Simulation summary

1. hexagonal diamond Sn: r²SCAN net spin moment 0.00 μB per atom
2. MoAgSi₂ (space group P4/nmm, #129): r²SCAN net spin moment 0.00 μB per atom
3. Mg₂Ga₂O₅ (space group P1̄, #2): r²SCAN net spin moment 0.00 μB per atom
4. CoNi₃Be₄ (space group Im3̄m, #229): r²SCAN net spin moment 0.00 μB per atom
5. PbSi₆ (space group R3̄m, #166): r²SCAN net spin moment 0.00 μB per atom
6. SrMg2Ge (space group P63/mmc): r²SCAN net spin moment 0.00 μB per atom
7. Y₂Co₂Pd (space group I4/mmm, #139): GGA-PBEsol net spin moment 0.00 μB per atom
8. Ni₃Pd₄ (space group I4/mmm, #139): r²SCAN net spin moment 0.58 μB per atom
9. Ca₂La₃Ge₅ (space group P1̄, #2): r²SCAN net spin moment 0.00 μB per atom
10. BiMgVO5 (space group P21/c): r2SCAN+rVV10 net spin moment 0.00 μB per atom
11. CoSiO₄ (space group I4̄, #82): HSE net spin moment 0.00 μB per atom
12. Mn₃Pt (space group P4̄m2, #115): r²SCAN net spin moment 0.00 μB per atom
13. ScRhCu₂ (space group P4₂/mmc, #131): r²SCAN net spin moment 0.00 μB per atom
14. Ru₃S₅F₂ (space group P2₁, #4): r2SCAN+rVV10 net spin moment 0.00 μB per atom
15. Mg₂ZrAu (space group R3̄, #148): r²SCAN net spin moment 0.23 μB per atom
16. Mg₃Sb₂As₄ (space group P3̄m1, #164): r2SCAN+rVV10 net spin moment 0.00 μB per atom